Task: estimate the HISS result for an added F atom at a regular Si-Si bond near the Si4O5N2/Si(001) interface (0.1 Å into the amorphous Si4O5N2 from interface 2) (remark: one site in one model; its depth differs with its charge; the same calculation in HSE06 missed its lab check).
Answer: thermodynamic transition level ε(+1/0) relative to the Si valence band maximum 0.54 eV

Q: What does harmonic transition-state theory on RPBE//rev-vdW-DF2 give for the reaction AlCpI* → Al(Cp)* + I* on Al/Co-terminated CoAl(110) (remark: an adsorbate's ring lies on the surface, and has nearly left its metal; close to its periodic image, so may depend on the cell's size; an earlier saddle may be higher)?
A: The log10 of the rate constant of the forward reaction in s⁻¹ at 200 °C is 5.0, the log10 of the rate constant of the forward reaction in s⁻¹ at 300 °C is 6.2 and the log10 of the rate constant of the forward reaction in s⁻¹ at 400 °C is 7.1.

Q: What does GGA-PBEsol give for Sn_4 adsorbed on C54-phase TiSi2(001), clean surface (lowest form found, unreacted with the surface) (remark: the same calculation in r2SCAN+rVV10 missed its lab check; a cluster changed between flat and heaped in this method; the thin slab distorts; the surface is metastable, as it has a lower form)?
A: The binding energy per atom relative to isolated adatoms (positive = bound) is -0.07 eV and the fragmentation energy into adsorbed clusters of 2 and 2 atoms is -0.19 eV.

Q: What does DD-r²SCAN give for Cu on Y's site in cubic Y2O3 (space group Ia-3) (on the Y site with 6 O neighbours at a mean 2.28 Å, net spin 1 μB at charge -1 and 0 μB at charge -2) (remark: it has rearranged away from the named sites; the host also self-traps holes; such values missed their lab check)?
A: The vertical PL energy, valence band hole captured by the defect at q = -2 is 2.79 eV and the vertical hole photoionization energy of the defect in charge state -1 is 6.13 eV.

Q: What does r²SCAN give for fcc Rh Σ7 (321)[-111] symmetrical tilt boundary containing Ta (substituting on the most open Rh site, one solute atom per 0.81 nm²) (remark: this method missed its lab check)?
A: The solute segregation energy, referenced to a substitutional site in bulk Rh (negative values favour segregation) is 0.03 eV.

Q: What does detailed balance with unit sticking on r²SCAN+rVV10//rev-vdW-DF2 give for Pt(PF3)4/Pt(111) (remark: the same calculation in rev-vdW-DF2 missed its lab check on binding energies)?
A: The common logarithm of the desorption rate coefficient k_des in s⁻¹ at 200 °C is 8.9, the common logarithm of the desorption rate coefficient k_des in s⁻¹ at 300 °C is 10.3 and the common logarithm of the desorption rate coefficient k_des in s⁻¹ at 400 °C is 11.2.

Q: What does PBEsol on HSE06 geometries give for substitutional Nb on the Si site (Nb_Si) in zinc-blende SiGe (space group F-43m) (an ordered alloy, charge 0, spin 1/2, about D2d symmetry, nucleus: Nb with 4 Ge at 2.54 Å, part of the defect and with the most spin) (remark: transition-metal guests' couplings missed their lab check; much of the isotropic part may be the PAW potential's error; the PAW potential put a test molecule's isotropic part far off; the orbital term is left out, and may be large)?
A: The ⁹³Nb isotropic hyperfine coupling constant is 19.5 MHz.

Q: What does DD-PBE0 on HSE06 geometries give for interstitial Ir in monoclinic HfO2 (space group P21/c) (charge 0, spin 1/2, about C1 symmetry, nucleus: Ir with 4 O at 2.07 to 2.47 Å and 4 Hf at 2.51 to 2.83 Å, part of the defect and with the most spin) (remark: transition-metal guests' couplings missed their lab check; this charge is never the stable one; the orbital term is left out, and may be large; the isotropic part lacks core polarization)?
A: The anisotropic ¹⁹³Ir hyperfine constant b (A∥ = a + 2b) is -14.9 MHz.